First-principles data

Formula & Symmetry & System & Functional & Remark & Result \\
\hline
amorphous HfO2 surface bearing 6.7 OH groups per nm² & - & H2O adsorbed on a full inhibitor layer of methoxytrimethylsilane (bound by SiMe3(OMe) + H* → SiC3H9* + CH4O; 2.5 per nm²), A = 1.19 nm², P = 10 Pa & transition-state theory on rev-vdW-DF2//r²SCAN+rVV10 & r2SCAN+rVV10 missed its lab check on layers' densities and losses; one patch of a glass that a learned potential made & log10 θ_mol,eq (fractional, non-reactive) at 250 °C -4.6 \\
gaseous AsH & - & name: arsenic monohydride & ωB97M-V//ωB97X-D3(BJ) & - & cation energy change on optimisation from the neutral molecule's geometry 0.00 eV; anion relaxation energy (E_relaxed − E_neutral geometry) 0.00 eV \\
amorphous InGaZnO_x (In/Ga/Zn molar ratio 10/1/1) & - & In atom (bonded to 6 O at 2.07 to 2.33 Å), quenched structure 2, no defects & HSE06 on r²SCAN geometries & such values missed their lab check, which had only other elements; a learned potential made the glass & ¹¹⁵In nuclear quadrupole coupling constant (C_Q) 212 MHz \\
interstitial O in a non-crystalline In-Ga-Zn mixed oxide (In:Ga:Zn = 3:1:1 by moles of metal) & - & at a site where it rests at charge 0 as a peroxide ion, with O bonded to In at 2.16 Å, In at 2.19 Å, and O bonded to In at 2.16 Å, In at 2.19 Å, Zn at 2.48 Å & HSE06 (relaxed in HSE06) & a learned potential made the glass; not checked against measurements, and a related check on crystals missed; one site in one model & E_CBM - E(1-/0) 0.59 eV; E_CBM - E(2-/1-) 0.76 eV; E(2-/0) - E_VBM 1.52 eV; E(1-/0) - E_VBM 1.60 eV; E(2-/1-) - E_VBM 1.43 eV \\
alpha-quartz SiO2 & P3221 & F on O's site next to P on Si's site, charge -1, spin 1/2, about C1 symmetry, nucleus: O with 1 Si at 1.60 Å and 1 P at 1.74 Å, 1.74 Å from the atom with the most spin & r²SCAN on HSE06 geometries & this charge is never the stable one; in a test radical the isotropic part was over 25% off the all-electron value & isotropic hyperfine interaction with the oxygen-17 nucleus -138 MHz; ¹⁷O anisotropic HFCC A_aniso (A∥ = A_iso + 2A_aniso) -18.8 MHz \\
amorphous InGaZnO4 (cooled at 270 K/ps) & - & Ga atom (bonded to 4 O at 1.80 to 1.89 Å) (the higher in coupling of 2 such), defect-free, quenched sample 5 & r²SCAN & such values missed their lab check; a learned potential made the glass; the sign means little, as η is near 1 & ⁷¹Ga QCC (C_Q) 17.0 MHz; electric field gradient asymmetry parameter 0.93 \\
interstitial H atom near the interface of Al2O3 with GaN(0001) & - & 2.0 Å inside the amorphous Al2O3 from interface 2, where it meets the N face (000-1) of GaN, charge +1 geometry bonded to 1 O, charge -1 geometry bonded to 2 Al & HISS & one site in one model; one charge is only metastable; the same calculation in HSE06 missed its lab check & defect transition level (+1/0) above EV of GaN 4.64 eV \\
AlN(0001) surface with 3/4 of the topmost Al atoms terminated by NH2 and the remaining 1/4 by NH3 & - & C atom (in C2H3O2, which has no bond to the surface; bonded to 2 O and C) of reacted acetic acid (split into C2H3O2 (with no bond to the surface) and H (on N)), surface coverage 1.00 nm⁻² & HSE06 ΔSCF on r²SCAN+rVV10 geometries & its lab check passed, but had no case like this; the slab has an unscreened polarization field; the slab's own field lowers the top's lines by roughly 0.55 eV against the substrate's; other products may be lower & C 1s core-level binding energy (CLBE, from the surface's pre-adsorption vacuum level, aligned to one measured peak) 291.82 eV \\
otherwise hydrogen-terminated Si(110) surface & - & reaction SiH2Cl2(g) → SiHCl2* + H* (dissociative adsorption) at two top atoms that surface each other across a trough (bare Si and bare Si), surface cell area 1.25 nm² & r²SCAN+rVV10 & - & ZPE correction to the activation barrier, relative to the adsorbed state -0.05 eV; zero-point correction to ETS, with the separated reactants as the zero of energy -0.04 eV; zero-point energy correction to the adsorption energy before reaction 0.00 eV; zero-point energy correction to the reaction energy from the separated reactants to the product 0.03 eV \\
β-Si3N4 & - & interstitial carbon (C_i), charge +3, spin 1/2, about Cs symmetry, nucleus: Si with 4 N at 1.67 to 1.89 Å and 1 C at 2.18 Å, 2.18 Å from the atom with the most spin, mean of 2 alike & PBEsol on HSE06 geometries & the isotropic part lacks core polarization & isotropic ²⁹Si hyperfine parameter A_iso -13.1 MHz; ²⁹Si anisotropic hyperfine parameter b (with A∥ = a + 2b) -0.63 MHz \\
amorphous InGaZnO_x (In/Ga/Zn molar ratio 4/1/1) & - & O atom (of a hydroxyl; neighbours Zn at 1.99 Å (which has 5 O), Ga at 2.07 Å (5 O), In at 2.24 Å (6 O); H at 1.025 Å; 1.03 Å from the defect) at interstitial H (charge +1; as a hydroxyl; nearest metals Zn at 2.3 Å, In at 2.6 Å, Ga at 2.7 Å, In at 2.7 Å and In at 2.9 Å), 1 eV broadening, energies calibrated against the measured ZnO peak & r²SCAN with half a core hole & such values missed their lab check; a learned potential made the glass; includes a lasting rearrangement of the glass & photon energy at which the O K-edge absorption cross section first reaches 0.25 Mb 533.13 eV; O K-edge absorption centroid position in the 528–548 eV window 540.50 eV; energy of the 1st of 3 peaks in the oxygen K-edge X-ray absorption spectrum 534.3 eV; E_peak (O K-edge XAS, 2nd of 3 peaks) 536.5 eV; hν at O K-edge XAS peak 3 of 3 542.0 eV \\
wurtzite GaN & P63mc & substitutional manganese on the gallium site (MnGa), charge +2, spin 1, about C3v symmetry, nucleus: Ga with 4 N at 1.93 to 2.04 Å, 3.21 Å from the atom with the most spin, mean of 3 alike & PBEsol on HSE06 geometries & the isotropic part lacks core polarization & isotropic hf interaction constant a of ⁶⁹Ga 18.3 MHz; anisotropic part (A∥ − a_iso)/2 of the ⁶⁹Ga hyperfine interaction 2.40 MHz \\
Si–Sn bond cleavage in SiF3-SnH3 (a cluster model of SiGeSn) by HF2⁻ in aqueous solution & - & explicit solvation by 3 further H2O, 1 mol dm⁻³ etchant, by an associative mechanism & ωB97M-V/SMD//B3LYP-D4 & this method missed its lab check; no saddle was found, so a constrained structure stands in for it & Gibbs free energy change at 25 °C from the separated reactants to transition state 1 (Si-F bond-forming step) 24.8 kJ mol⁻¹ \\
the reaction 5/16 Mo3Si(s) + SiHCl3(g) → 3/16 Mo5Si3(s) + 3/4 SiCl4(g) + 1/2 H2(g) & - & - & RPBE//rev-vdW-DF2 & not checked against measurements & electronic energy of reaction -0.11 eV; reaction free energy at 200 °C with each gas at 1 bar -0.18 eV; reaction free energy at 300 °C with each gas at 1 bar -0.20 eV; reaction free energy at 400 °C with each gas at 1 bar -0.21 eV \\
an adlayer of SiCl on Rh(111) & - & 1.01 nm² cell & rev-vdW-DF2 & - & mean energy of formation per adspecies at a surface density of 1.0 nm⁻², relative to SiH4(g), HCl(g) and H2(g) -2.87 eV; mean energy of formation per adspecies at a surface density of 3.0 nm⁻², relative to SiH4(g), HCl(g) and H2(g) -2.90 eV; mean energy of formation per adspecies at a surface density of 4.0 nm⁻², relative to SiH4(g), HCl(g) and H2(g) -2.90 eV; mean energy of formation per adspecies at a surface density of 5.0 nm⁻², relative to SiH4(g), HCl(g) and H2(g) -2.89 eV; mean energy of formation per adspecies at a surface density of 6.0 nm⁻², relative to SiH4(g), HCl(g) and H2(g) -2.90 eV; mean energy of formation per adspecies at a surface density of 7.0 nm⁻², relative to SiH4(g), HCl(g) and H2(g) -2.89 eV \\
rutile cell of 8 TiO2 formula units in which 2 Sc and 1 W occupy Ti sites & - & most stable configuration found, fully relaxed cell, orthorhombic Imm2, parent rutile axes with a ≤ b & r²SCAN+rVV10 & this method missed its lab check; the cell is polar, so this may be a frozen ferroelectric's response; undoped rutile TiO2 comes out much too soft & frequency of the soft mode polarized along a 125 cm⁻¹; soft-mode frequency (E ∥ b) 125 cm⁻¹; soft-mode frequency (E ∥ c) 100 cm⁻¹; fraction of the a-axis ionic permittivity due to the soft mode 0.14; relative contribution of the soft mode to the lattice dielectric constant along b 0.14; soft-mode fraction of the ionic dielectric constant along c 0.64 \\
atomic O adsorbed on 4H-SiC(000-1), with one H on each top C atom & - & coverage 1.02 per nm² & r²SCAN+rVV10 & not checked against measurements; at best metastable, as a reacted form is lower in r2SCAN+rVV10; a bond of the surface opens & Ead (negative values indicate attraction to the surface) -3.45 eV; energy of adsorption from half an isolated O2 molecule -0.62 eV \\
gas-phase reaction TiCl3(NMe2) → TiHCl3 + MeN=CH2 & - & - & r²SCAN-D4//PBE0-D3(BJ) & not checked against measurements; the saddle lies below the separated products & single-step enthalpy barrier at 298 K 216.6 kJ mol⁻¹ \\
MgO & Fm-3m & Mg primary knock-on atom (PKA), primary knock-on atom with 6 bonds to O, directed along [-0.1 0.11 -1], 8° from head-on with a bonded neighbor, aimed 0.3 Å wide of the O atom 2.1 Å ahead, 184-atom system at 0 K & r²SCAN molecular dynamics & this method missed its lab check in oxides & threshold displacement energy for any permanent damage 93.0 eV; minimum recoil energy to create a vacancy–interstitial pair of either the recoiling atom or another atom 93.0 eV \\
HNO3(aq) & - & singlet, protonated at O; ligand, in any protonation state: nitrate & ωB97M-V/SMD//B3LYP-D4 with no outer waters & - & partial charge on the most negative donor atom from intrinsic atomic orbital analysis -0.43 e; IAO partial charge of the most positively charged hydrogen atom 0.455 e \\
B-doped SiGe (F-43m, 3.7×10²⁰ cm⁻³, 1.56% of Ge sites substituted) & - & ordered alloy, periodic dopants in charge state q = 0, undoped lattice parameters from r2SCAN, w/o SOC & r²SCAN & not checked against measurements & VBM shift upon doping, with host-core alignment 0.032 eV; remaining spectral weight at the top of the valence band 99 %; VBM weight on B 0.9 %; shift of the conduction band minimum on doping, referenced to the host atomic cores 0.022 eV; conduction-band-edge spectral weight after doping 99 %; B character of the CBM 0.2 % \\
AlMe3 adsorbed on bare tetragonal SrTiO3(001), SrO-ended & - & coverage 0.83 per nm², intact & HSE06-D3//r²SCAN+rVV10 & not checked against measurements; the real surface's reconstruction is left out; counts from the monomer, though the vapour can be largely dimers & Ead (negative values indicate attraction to the surface) -3.42 eV \\
amorphous Ga2O3 & - & Ga atom (bonded to 5 O at 1.90 to 2.00 Å), defect-free, quenched sample 3 & r²SCAN with semicore states & such values missed their lab check; a learned potential made the glass & ⁷¹Ga QCC (C_Q) 14.3 MHz \\
the aqueous equilibrium [Zr(OH)2(H2O)6]²⁺ + Cl⁻ + H⁺ ⇌ [ZrCl(OH)(H2O)6]²⁺ + H2O & - & - & ωB97M-V/SMD//B3LYP-D4 with 12 explicit outer waters & not checked against measurements, and ωB97M-V/SMD's mean absolute error on binding constants is 1.8 log units & decimal logarithm of the equilibrium constant K at 25 °C -1.2; ΔG°_rxn(25 °C) 6.8 kJ mol⁻¹ \\
LuPt2B & P6222 & r2SCAN lattice parameters and atomic positions & r²SCAN & - & areal ballistic conductance for transport normal to the (0001) plane 0.130 ×10¹⁵ S/m²; areal ballistic conductance for transport normal to the (10-10) plane 0.118 ×10¹⁵ S/m²; areal ballistic conductance for transport normal to the (11-20) plane 0.116 ×10¹⁵ S/m²; areal ballistic conductance for transport normal to the (10-11) plane 0.127 ×10¹⁵ S/m² \\
nitrogen impurity at the (20-21)[1-210] symmetric tilt boundary in hexagonal close-packed ruthenium & - & 1 solute atom per 0.72 nm² & r²SCAN & only its sign was checked against measurements; the host has moments that may be an artifact & Rice-Wang ΔW_sep per solute, no solute migration to a better surface site after cleavage (< 0 embrittling) -1.54 eV; ΔW_sep per unit area, no solute redistribution after cleavage -0.34 J/m2 \\
a-SiO2/a-InGaZnO4 stack & - & O vacancy with added N (charge +4; spin moment 1 μB; 0.4 Å into the amorphous SiO2 from the interface; nearest its centre are N at 0.0 Å, O at 1.1 Å and In at 2.7 Å) in a stack & PBEsol on HSE06 geometries & atoms' shifts narrowly missed their lab check; one small model of the interface; includes a wider rearrangement of the stack; atoms move off their sites; the passivant doesn't stay bonded at the defect & defect-induced initial-state ΔEB(O 1s) for one atom at a distance of 1.1 Å from the defect center 5.83 eV; defect-induced initial-state ΔEB(In 3d) for one atom at a distance of 2.7 Å from the defect center 1.25 eV; defect-induced chemical shift of the oxygen 1s binding energy (initial state, one atom, lower-valued of 2 environments at 2.9 Å from the defect centre) 1.06 eV; defect-induced initial-state O 1s binding-energy shift for one atom 2.9 Å from the defect center (higher-valued of 2 site types at that distance) 1.29 eV; defect-induced initial-state ΔEB(In 3d) for one atom at a distance of 3.0 Å from the defect center 1.23 eV; defect-induced chemical shift of the oxygen 1s binding energy (initial state, one atom, lower-valued of 2 environments at 3.1 Å from the defect centre) 1.02 eV \\
ion-pair process e⁻ + Ru(CO)(N2) → [Ru(CO)]⁻ + [N2]⁺ + e⁻ (gas phase) & - & - & CCSD(T)//ωB97X-D3(BJ) & not checked against measurements; spin-contaminated & Eth (thermochemical, 0 K) 15.01 eV \\
gas-phase reaction BiBr → Bi + Br & - & - & r²SCAN-D4//PBE0-D3(BJ) & not checked against measurements; spin-orbit coupling is treated only roughly & bond dissociation energy at 298 K (as an enthalpy) 259.1 kJ mol⁻¹ \\
isolated neutral V–Hf atom pair & - & lowest potential curve found, separated-atom asymptote set to zero & scalar-relativistic CCSD(T) & not checked against measurements & interaction energy at a separation of 0.8 Å 357.9 eV; interaction energy at a separation of 0.9 Å 207.4 eV \\
AlCl3 adsorption complex on OH-covered amorphous Al2O3, with 7.2 OH groups/nm² & - & 0.90 intact molecules per nm² & RPA+rSE@PBEsol//r²SCAN+rVV10 & not checked against measurements; one small patch, and a learned potential made the glass; counts from the monomer, though the vapour can be largely dimers; the surface is metastable, as it has a lower form; a bond of the surface opens & Ead (negative values indicate attraction to the surface) -2.63 eV \\
crystalline InGaZnO4 (R3m) at a substitutional Tl doping level of 3.1×10²¹/cm³ (Ga-site fraction 25%) & - & crystal with separate Ga and Zn layers, neutral dopants in a periodic supercell, undoped r2SCAN lattice parameters, without SOC & LAK on r²SCAN geometries & not checked against measurements & zone-folding-corrected conduction-band group velocity relative to the undoped band's, at the Fermi level that one electron per dopant would give 0.88; unfolded CB spectral weight at EF assuming 1 e⁻ per dopant 69 %; Tl-projected weight of the conduction band at the EF expected for one electron per dopant 27 %; pre-doping CB weight on the replaced atom at EF for 1 e⁻ per dopant 4.5 % \\